Computed values

At the r2SCAN meta-GGA level, SrPdCu (Pnma) shows an E_f of -0.34 eV/atom. At the r2SCANh level, Sn2Pd2Ca3 (Pbcm) shows an E_f of -0.88 eV/atom. At the r2SCAN+rVV10 level, ZnAs2 (P-3m1) shows an E_f of 0.10 eV/atom. Experiment gives ZnAs2 (P21/c) a formation enthalpy of -10 kcal/mol (298 K). At the r2SCAN+rVV10 level, AlHg2AgSe4 (I-42m) shows an E_f of -0.47 eV/atom. At the r2SCAN meta-GGA level, HgK (P-1) shows an E_f of -0.27 eV/atom. When HgK (P-1) is measured, the formation enthalpy is -54.4 kJ/mol. At the r2SCAN+rVV10 level, Zr6NiGa2 (P-62m) shows an E_f of -0.45 eV/atom. At the r2SCAN meta-GGA level, PdPr2BaO5 (P4/mbm) shows an E_f of -2.83 eV/atom. According to r2SCAN+rVV10, Sn2MgB2O8 (P-1) has an E_f of -2.17 eV/atom. According to r2SCAN+U, CaV4O8 (C2/m) has an E_f of -2.61 eV/atom. According to HSE06 hybrid DFT, BiLaBa2O6 (C2/m) has an E_f of -2.40 eV/atom. According to optB86b-vdW, ReTa2S6 (Cm) has an E_f of -1.03 eV/atom. At the r2SCAN meta-GGA level, Rb3NaPb4 (Cmcm) shows an E_f of -0.35 eV/atom. At the HSE06+D3 level, Ga2CuLiS4 (I-4) shows an E_f of -0.96 eV/atom. At the r2SCAN meta-GGA level, Ca3N2 (Ia-3) shows an E_f of -0.95 eV/atom. In experiments on it, the formation enthalpy is -108.2 kcal/mol (298 K). At the r2SCAN meta-GGA level, Pt3Pr2 (Cmce) shows an E_f of -1.12 eV/atom. According to r2SCAN meta-GGA, Ag2SrSi2 (I4/mmm) has an E_f of -0.31 eV/atom.